Calculations on a surface Al atom (bonded to 3 O, and to N of the adsorbate; 0.2 Å below the adsorbate-free surface's top heavy atom) beside intact adsorbed NH3 on bare, unpassivated amorphous Al2O3 (adsorbate coverage of 0.90 per nm²) with r²SCAN+rVV10 (remark: one small patch, and a learned potential made the glass) yield a min. Al-O bond distance of 1.69 angstrom, a longest Al–O bond of 1.80 angstrom and a substrate–adsorbate bond distance d(Al–N) of 2.00 angstrom.